According to hybrid DFT (HSE06), Na2Ca3I8 [R-3m] has a formation energy per atom of -1.67 eV per atom.
At the DFT (r2SCAN) level, the (0 1 0) face of Li2La2Si3 [Cmcm] shows a surface energy σ of 1.08 J/m^2.
At the Slack's formula on r2SCAN's elastic constants level, Ga2GeTe [I-42d] shows a Slack-model lattice thermal conductivity κ_L at 300 K of 6.8 W/(m K).
At the DFT (r2SCAN) level, La3YO6 [R-3] shows a κ_ph,a (300 K, r2SCAN BTE) of 7.62 W/(m K), a r2SCAN lattice thermal conductivity κ_L in the b direction at 300 K from the phonon Boltzmann equation of 7.62 W/(m K), a lattice thermal conductivity κ_L in the c direction at 300 K from the phonon BTE with the r2SCAN functional of 6.59 W/(m K), a r2SCAN BTE mean free path Λ_50 at 50% thermal conductivity accumulation at 300 K of 92.8 nm, a lattice contribution to the thermal conductivity at 300 K (directional average, single isotope per element, r2SCAN + BTE) of 7.28 W/(m K) and a 4ph scattering rate Γ_4ph normalised by the total rate for heat-carrying modes at 300 K (BTE with r2SCAN force constants) of 3.0 %.
According to Boltzmann equation in the hybrid HSE06, with Mn's mass set to 220, Mn2CrSbO6 [R3] (temperature: 300, mass of: Mn, mass: 220.0) has a mean relative phonon linewidth at 300 K (BTE, HSE06, one element's mass changed) of 1.46 %, a coherence fraction κ_C/κ_L at 300 K (HSE06 phonon BTE, one element's mass changed) of 2.69 %, a four-phonon scattering fraction for heat-carrying phonons at 300 K (BTE, HSE06, one element's mass changed) of 13.2 % and a Λ_50% of κ_L accumulation (300 K, BTE, HSE06, one element's mass changed) of 96.5 nm.
According to DFT (r2SCAN), the (02-27) face of Y5N4 [P-3m1] has a surface energy σ of 1.05 J/m^2.
According to r2SCAN+U+rVV10, Ca2Cu(PO4)2 [P-1] has a K_0 of 74 GPa.
Measurements on CaMgSi2O6 (C2/c) find a size of the birefringence of 0.03 (diopside, at 589 nm) and a refractive index of 1.685 (diopside, single crystal, at 589 nm, mean of the principal indices). At the HSE06, of the electrons alone, at long wavelengths level, diopside (CaMgSi2O6) shows a n_max − n_min of 0.034 and a real part of the refractive index of 1.666.
According to r2SCAN+rVV10, BiIn2Te3 [Immm] has a net spin moment of 0.00 μ_B/atom.
At the DFT (r2SCAN) level, the (1 0 2) face of Y6Te2S [P2_1/c] shows a surface energy σ of 0.92 J/m^2.
According to r2SCAN+U, NaGaW2O8 [C2/c] has a formation energy per atom of -2.24 eV per atom.
At the DFT (r2SCAN) level, Be5Te3Se2 [I-4m2] shows a theoretical density of 4.77 g/cc, a ΔE vs. competing phases of 34 meV/atom and an atomisation energy per atom of 3.71 eV per atom.